DFT results

Crystal	Symmetry	Case	Theory	Result
rhombohedral SrHfAs2	R-3m, #166	-	DFT (r2SCAN)	magnetic moment per atom 0.0 Bohr magnetons per atom
Ag2HgSnTe2S2	P1	-	r2SCAN+rVV10	cell volume per atom 28 A^3/atom
monoclinic NaGa(SO4)2	C2/m, #12	(001) slab	r2SCAN+rVV10	electron affinity (semilocal DFT) 0.81 eV; depth of the valence band maximum below the vacuum level in semilocal DFT 6.18 eV
orthorhombic Sc5Ge2Te2	Cmce, #64	(100) slab	DFT-PBEsol	work function 3.8 eV
hexagonal Y2ReAl3	P6_3/mmc, #194	-	DFT (r2SCAN)	magnetic moment per atom 0.0 Bohr magnetons per atom
Mo (molybdenum)	-	-	DFT (r2SCAN)	magnetic moment per atom 0.0 Bohr magnetons per atom
Ba2LuO4	I4/mmm	-	DFT (r2SCAN)	modulus of rigidity (G) 47 GPa; elastic modulus 122 GPa
V2Si4O11	P-1	-	r2SCAN+U	bulk elastic modulus 93 GPa